Calculated properties

formula & space group & method & formation energy [eV/atom] \\
\hline
ZnNiF$_{6}$ & No. 148 & r2SCAN+rVV10 & -2.1 \\